Computed values

When a surface Hf atom (bonded to 5 O, and to O and C of the adsorbate; 0.8 Å below the adsorbate-free surface's top heavy atom) beside intact adsorbed CO2 on clean monoclinic HfO2(001) surface (coverage 0.95 × 10¹⁴ cm⁻²) is calculated with r²SCAN ΔSCF on r²SCAN+rVV10 geometries (remark: its lab check passed, but had no case like this; the surface is metastable, as it has a lower form; less sure for a transition metal in a compound), the core-level Hf 4f7/2 binding-energy shift (relative to the substrate's own line) is 0.35 eV, the initial-state part of the Hf 4f7/2 shift (relative to the substrate's own line) is 0.11 eV and the final-state (screening) part of the Hf 4f7/2 shift (relative to the substrate's own line) is 0.24 eV.
We ran PBEsol ΔSCF on r²SCAN+rVV10 geometries on a Hf atom (bonded to 4 Cl, and to 2 N of the surface) of intact adsorbed HfCl4 on bare (10-10) face of beta-Si3N4 (coverage 0.76 × 10¹⁴ cm⁻²) (remark: not checked against measurements; partly dissociated, with a bond stretched by over 18%; at best metastable, as a reacted form is lower; less sure, as electrons probably drifted into a level that the hole pulls down; less sure for a transition metal in a compound) and found that its core-level Hf 4f7/2 binding-energy shift (relative to Hf bonded to 4 Cl in gaseous HfCl4) is -0.25 eV.